Calculated properties

Formula & Space group & Theory & Volume [Å³/atom] \\
\hline
Y7Cu16Sc8GaTe32 & Cm & DFT-r2SCAN & 27.4 \\
Ga15TcON15 & Cm & DFT-r2SCAN & 11.6 \\
Ga2(SeO4)3 & R-3 & DFT-HSE06 & 13.8 \\
NaSi6N4 & P1 & DFT-r2SCAN & 13.4 \\
CsAgHfTeSe2 & Cmcm & r2SCAN+rVV10 & 29.9 \\
Al2TeO6 & P321 & DFT-HSE06 & 9.6 \\
Na3ScIr2Te6 & C2/m & r2SCAN+rVV10 & 26.1 \\
La2OsSe & R-3m & DFT-r2SCAN & 27.9 \\
La16TbIr15O48 & P-1 & r2SCANh & 12.8 \\
CsTh2As2P & P-3m1 & DFT-r2SCAN & 32.4 \\
AgCd2InSe4 & I-42m & DFT-r2SCAN & 28.5 \\
Cs2Rb3Na2Ag8V5O20 & C2 & r2SCAN+rVV10 & 15.8 \\